Within PBEsol on HSE06 geometries, Y on Al's site next to Zn on Al's site in wurtzite AlN in P63mc (charge +1, spin 1, about C1 symmetry, nucleus: N with 2 Al at 1.87 to 1.93 Å, 1 Zn at 1.96 Å and 1 Y at 2.18 Å, with the most spin) is found to have an a_iso(¹⁴N) of 7.70 MHz, a nitrogen-14 anisotropic hyperfine parameter (A∥ − a)/2 of 9.14 MHz, a CQ(¹⁴N) of 2.43 MHz and a site spin magnetisation (Voronoi-cell integration) of 0.455 electrons.
Interstitial Rh in wurtzite GaN in P63mc (charge +2, spin 1/2, about Cs symmetry, nucleus: N with 4 Ga at 1.94 to 2.06 Å and 1 Rh at 2.28 Å, 2.28 Å from the atom with the most spin) was studied in DD-PBE0 on HSE06 geometries, where its a_iso(¹⁴N) equals 39.3 MHz, its nitrogen-14 anisotropic hyperfine parameter (A∥ − a)/2 equals 5.13 MHz, its CQ(¹⁴N) equals 0.78 MHz and its site spin magnetisation (Voronoi-cell integration) equals 0.106 electrons.